At the r2SCAN + spin-orbit coupling level, p-type transport in F6HfZn [Fm-3m] shows a Seebeck coefficient at room temperature and a carrier concentration of 1e+18 cm⁻³ of 752 μV K⁻¹, a Seebeck coefficient at room temperature and a carrier concentration of 1e+19 cm⁻³ of 553 μV K⁻¹, a Seebeck coefficient at room temperature and a carrier concentration of 1e+20 cm⁻³ of 357 μV K⁻¹ and a Seebeck coefficient at room temperature and a carrier concentration of 1e+21 cm⁻³ of 170 μV K⁻¹.